{"compound": "BH₂OC(CF₃)(CHC(CF₃)(O))/Rh(211)", "method": "rev-vdW-DF2", "minimum adsorbate–surface B–Rh distance [Å]": 2.10, "minimum adsorbate–surface H–Rh distance [Å]": 1.66, "minimum adsorbate–surface C–Rh distance [Å]": 2.11, "minimum adsorbate–surface O–Rh distance [Å]": 2.15, "d_max(B-H) within the adsorbate [Å]": 1.50, "boron–oxygen bond length in the adsorbate [Å]": 1.36}